Computed values

HSE predicts that Re on Si's site in diamond cubic Si (Fd-3m) (in its lowest form at each charge) has a triply degenerate eigenvalue of the elastic dipole tensor (q = -1, E$_{F}$ = E$_{v}$, > 0 for dilatation of the crystal) of 0.4 eV.